crystal  case  theory  remark  isotropic ²⁹Si hyperfine coupling a [MHz]  axial ²⁹Si hyperfine coupling b (A∥ = a + 2b) [MHz]
4H-SiC  iron at an interstitial site, 4H polytype, charge -1, spin 1/2, about C1 symmetry, nucleus: Si with 4 C at 1.87 to 1.95 Å and 1 Fe at 2.25 Å, 2.25 Å from the atom with the most spin  DD-PBE0 on HSE06 geometries  the isotropic part lacks core polarization  9.60  -0.99